DFT results

a Si dangling bond (backed by three Si) near the interface of SiO2 on Si(001) (model 3), 0.8 Å into the Si from interface 2, total charge 0, reaction: Si• + HCl → Si-Cl + H by r2SCAN+rVV10 (remark: one path at one site in one model; the start was held apart, and is no minimum; the released atom ends up bonded, not free; may include a change elsewhere in the stack; not checked against measurements) => energy of the initial state relative to the neutral dangling bond alone and HCl in the gas 0.53 eV
a Ge dangling bond (backed by two Ge and one Si) near the interface of SiO2 on relaxed Si0.25Ge0.75(001), 0.5 Å into the Si0.25Ge0.75 from interface 2, total charge 0, reaction: Ge• + HCl → Ge-Cl + H by HISS (remark: one path at one site in one model; the released atom ends up bonded, not free; an end point may not be fully relaxed; the path dips below its start; the reactants have a lower arrangement; not checked against measurements) => energy of the initial state relative to the neutral dangling bond alone and HCl in the gas 0.77 eV